Simulation summary

Crystal & Space group & Method & Remark & ΔE$_f$ [eV/atom] \\
\hline
Li$_2$BiIO$_6$ & #225 & PBEsol & doubtful: two programs disagree under PBEsol & -1.00 \\
ScPtIn & P-62m & PET-MAD-S 1.6 (machine-learned potential) & - & -1.03 \\
Ag$_2$HgGeS$_2$Te$_2$ & #5 & r2SCAN & - & -0.21 \\
Mg$_3$TiIr$_4$ & #123 & RPA@r2SCAN & - & -0.55 \\
Hg$_4$Cd$_3$Se$_2$Te$_5$ & #160 & BEEF-vdW & - & -0.23 \\
ordered Sr$_{0.5}$Ca$_{0.5}$N$_2$ & #5 & optB88-vdW & doubtful: it includes the strain energy of another functional's geometry & -0.74 \\
Heusler MgPd$_2$In & - & r2SCAN-L & - & -0.65 \\
ordered ZnS$_{0.2}$Se$_{0.4}$Te$_{0.4}$ & #160 & PBEsol & - & -0.55 \\
Ba$_2$AgCuBi$_2$ & #187 & r2SCAN & - & -0.72 \\
BeGaAlSe$_4$ & #82 & WC & - & -0.74 \\
Cs2SrF4 & I4/mmm & PET-MAD-S 1.6 (machine-learned potential) & - & -3.47 \\
PbTi$_4$O$_9$ & #5 & HSE06 & - & -2.88 \\
CsNaHgSe2 & I-4m2 & PET-OMat-S (machine-learned potential) & - & -0.83 \\
Li$_3$VS$_2$Se$_2$ & #35 & PET-MAD-S 1.6 (machine-learned potential) & - & -1.21 \\
SrPb$_2$Bi & #123 & r2SCAN & - & -0.48 \\
Ca$_6$Se$_3$TeS$_2$ & #12 & PBEsol & - & -2.01 \\